Calculated properties

Compound  Symmetry  System  Method  Remark  Result
TaMo3  No. 123  point defect W_Mo (site 1 of 4), 1 in 24  r2SCAN+SOC  doubtful: it includes the strain energy of another functional's geometry  substitution energy 0.22 eV
HfCrAlC  No. 187  point defect Al_i^{0}, 32-atom cell  r²SCAN  doubtful  net spin moment of the cell 15.37 μB
ruthenium monoboride  -  (11-20) surface slab, about 7 Å thick, with Co for the outermost Ru  PBEsol  -  mean distance to the nearest neighbour 1.970 Å; height between the outermost atoms 5.349 Å; distance from a replaced site to the nearest atom of the rest of the film 1.914 Å
TeP2O6F2  No. 147  2D sheet, 1 layer  N12-SX  -  calculated smallest direct gap 5.577 eV
Ta4Nb5  No. 139  (100) surface, 19.7 Å film  HSE06  -  calculated band gap 0.00 eV
Ca4Pd3Sb8  No. 115  point defect Au_Pd (site 2 of 3), 1 in 6  LDA  -  density of states within about 0.4 eV of the Fermi level 0.609 states/eV per atom
ordered Hf0.5Ti0.5N  No. 194  point defect v_Hf^{0}, 32-atom cell, from the pure elements  MS-PBEl  doubtful: it includes the strain energy of another functional's geometry  defect formation energy 3.82 eV
K4Au7Ge2  No. 166  point defect Ga_Ge, 1 in 4  r2SCAN+SOC  doubtful: it includes the strain energy of another functional's geometry  substitution energy -0.01 eV